Simulation summary

When HgZn7S6Se2 [No. 156] is calculated with HSE06, the calculated electronic band gap is 2.04 eV. We ran HSEsol on Y3InS6 (yttrium indium sulfide) [No. 36] and found that its calculated electronic band gap is 3.00 eV. When V4N (vanadium nitride) [No. 221] (in the unit cell of Mn4N) is calculated with HSE06, the calculated electronic band gap is 0.00 eV. We ran HSE06 on CrSBr [No. 59] (in the unit cell of CrSCl) and found that its calculated electronic band gap is 1.36 eV. When unstrained CrSBr (Pmmn) is measured, the band gap is 1.5 eV (approximate). When CuCoSnS4 (copper cobalt tin sulfide) [No. 74] is calculated with r²SCAN, the calculated electronic band gap is 0.56 eV. We ran HSE06 on HfZrSiSe6 [No. 156] and found that its calculated electronic band gap is 0.00 eV. We ran PBEsol on Au2InSn intermetallic [No. 123] and found that its calculated electronic band gap is 0.00 eV. When KInP2S7 [No. 5] (under 1 GPa pressure) is calculated with r2SCANh, the calculated electronic band gap is 3.18 eV. When Na2HfF6 (sodium hafnium fluoride) [No. 71] is calculated with PBEsol, the calculated electronic band gap is 6.52 eV. We ran HISS on ScIrFeB2 (scandium iridium iron boride) [No. 119] and found that its calculated electronic band gap is 0.00 eV. When C20H17N3O3 [No. 1] (under 2 GPa pressure) is calculated with DD-RSH-CAM, the calculated electronic band gap is 5.53 eV. When AuTlI4 (gold thallium iodide) [No. 12] is calculated with PBEsol, the calculated electronic band gap is 0.29 eV. When Pb7Se3Te4 [No. 166] (ordered, space group R-3m, 29% unlike pairs) is calculated with HSE06, the calculated electronic band gap is 1.01 eV. When Au7Cu2 [C2/m] is calculated with r²SCAN, the calculated electronic band gap is 0.00 eV. We ran TM on Ag6Ge2O7 [P21] (+2% uniaxial strain along [001]) and found that its calculated electronic band gap is 0.00 eV. When PdNiInSb (palladium nickel indium antimonide) [No. 99] is calculated with M06-SX, the calculated electronic band gap is 0.00 eV. When VReSe4 (vanadium rhenium selenide) [No. 8] (under 4 GPa pressure) is calculated with HSEsol, the calculated electronic band gap is 0.00 eV. When ordered Sn0.5Ge0.5Se [No. 12] (+2% uniaxial deformation along [0001]) is calculated with AM05, the calculated electronic band gap is 0.00 eV. We ran r²SCAN on ordered CuTe0.5S0.5 [No. 36] (in the unit cell of Ag2TeS) and found that its calculated electronic band gap is 0.00 eV. We ran rev-vdW-DF2 on SbSe2 [No. 5] and found that its calculated electronic band gap is 0.49 eV. We ran HSE06 on Ca7Bi3O2 (calcium bismuth oxide) [No. 139] (+0.8% biaxial strain parallel to (001)) and found that its calculated electronic band gap is 0.00 eV. We ran SCAN+rVV10 on LiZn2GaS4 [I-42m] (-0.8% biaxial strain in the (100) plane) and found that its calculated electronic band gap is 3.00 eV. When Cu3Au-type PtCu3 (-2% biaxial strain parallel to (110)) is calculated with TM, the calculated electronic band gap is 0.00 eV. In the lab, unstrained PtCu3 (ordered L1_2, Pm-3m) shows a band gap of 0 eV (metallic, no gap). When C5H5BrIN [No. 11] is calculated with HSE06+D3, the calculated electronic band gap is 3.13 eV. When Sr2HfO4 [I4/mmm] (at 15 GPa) is calculated with revPBE0, the calculated electronic band gap is 6.15 eV. When V2Se [P4/nmm] (+2.4% uniaxial strain along [001]) is calculated with LDA, the calculated electronic band gap is 0.00 eV. We ran HSE06 on AgInSe2 (silver indium selenide) [No. 84] (-0.5% uniaxial deformation along [100]) and found that its calculated electronic band gap is 3.20 eV. Measurements on unstrained AgInSe2 (chalcopyrite, I-42d) find a band gap of 1.2 eV (298 K). We ran v2-sregTM on Mn5Ru intermetallic [No. 38] and found that its calculated electronic band gap is 0.00 eV. When RbIBr2 [No. 166] (uniaxially strained by +2.4% along [0001], zero transverse strain) is calculated with MS1, the calculated electronic band gap is 2.43 eV. When Fe4PtNi intermetallic [No. 191] (-2% biaxial strain parallel to (0001)) is calculated with PBEsol, the calculated electronic band gap is 0.00 eV. When LaGa2 [P6/mmm] (+2% uniaxial strain along [1-100]) is calculated with HISS, the calculated electronic band gap is 0.00 eV. As measured, unstrained LaGa2 (P6/mmm) has a band gap of 0 eV (a metal, no gap). We ran PBEsol on Mn2CoAl intermetallic [No. 216] (+0.75% biaxial strain parallel to (110)) (remark: doubtful) and found that its calculated electronic band gap is 0.00 eV.